Crystal; Symmetry; Case; Method; Remark; Result
triclinic CuSeO4·H2O; P-1; -; r2SCAN; -; "E above hull 0.0 meV per atom; energy of cohesion 3.64 eV/atom; ρ_calc 3.86 g/cm^3"
triclinic Be2(BO3)(OH)·H2O; P1; holes; r²SCAN with spin–orbit coupling; The holes are so heavy that they may hop rather than move in bands, which the calculation assumes; "Seebeck coefficient S at T = 600 K and doping concentration 1e+18 cm⁻³ 834 μV/K; Seebeck coefficient S at T = 600 K and doping concentration 1e+19 cm⁻³ 636 μV/K; Seebeck coefficient S at T = 600 K and doping concentration 1e+20 cm⁻³ 438 μV/K; Seebeck coefficient S at T = 600 K and doping concentration 1e+21 cm⁻³ 241 μV/K"
tetragonal Ga2SiS; I-42d; negative charge carriers (e⁻); r²SCAN with spin–orbit coupling; -; "Seebeck coefficient S at T = 600 K and doping concentration 1e+18 cm⁻³ -636 μV/K; Seebeck coefficient S at T = 600 K and doping concentration 1e+19 cm⁻³ -439 μV/K; Seebeck coefficient S at T = 600 K and doping concentration 1e+20 cm⁻³ -250 μV/K; Seebeck coefficient S at T = 600 K and doping concentration 1e+21 cm⁻³ -104 μV/K"
chalcopyrite ZnSnAs2; -; -; HSE06 with spin–orbit coupling; -; "intrinsic conductivity normalised by the relaxation time τ at 600 K 0.0030 ×10¹⁸ per Ω m s; intrinsic conductivity normalised by the relaxation time τ at 900 K 0.054 ×10¹⁸ per Ω m s"
tetragonal barium strontium zirconium sulfide BaSrZrS4; I4mm; -; r²SCAN and r²SCAN+rVV10; -; "ordinary refractive index 2.582; refractive index for light polarized along the c axis 2.455"
monoclinic rubidium gold chloride RbAuCl4; C2/c; holes; r²SCAN with spin–orbit coupling; The holes are so heavy that they may hop rather than move in bands, which the calculation assumes; "Seebeck coefficient S at T = 300 K and doping concentration 1e+18 cm⁻³ 734 μV/K; Seebeck coefficient S at T = 300 K and doping concentration 1e+19 cm⁻³ 536 μV/K; Seebeck coefficient S at T = 300 K and doping concentration 1e+20 cm⁻³ 341 μV/K; Seebeck coefficient S at T = 300 K and doping concentration 1e+21 cm⁻³ 158 μV/K"
PtS2; R-3m; holes; r²SCAN with spin–orbit coupling; The undoped crystal's own electrons and holes change the coefficient by 10 μV/K or more up to 10¹⁹ per cm³ at 900 K, and the second set's often at heavier doping and lower temperature too. Those values, of which some even have their sign reversed, hang on the gap, and on giving electrons and holes the same relaxation time. r2SCAN usually makes a gap too narrow. HSE06 gives these bands a gap of 1.55 eV; "maximum power factor per unit relaxation time (PF/τ) at 300 K 23 ×10¹⁰ W/(m K² s); maximum power factor per unit relaxation time (PF/τ) at 600 K 33 ×10¹⁰ W/(m K² s); maximum power factor per unit relaxation time (PF/τ) at 900 K 48 ×10¹⁰ W/(m K² s)"
Ba2V(BO3)2; C2/m; -; r²SCAN+U; -; specific heat cv at 298 K 0.430 J/g·K